First-principles data

IGZO (space group #160) | PBEsol | formation energy from the elements: -1.73 eV/atom
Ba₂Ag (space group #164) | r2SCAN | formation energy from the elements: -0.12 eV/atom